Calculated properties

r2SCAN predicts that the (10-10) surface of layered LiMoO2 (R-3m) (5.6 Å film) has a vacuum work function of 4.23 eV. HSE06 predicts that the (110) surface of TaPd (P4/mmm) (3.9 Å film) has a vacuum work function of 4.08 eV.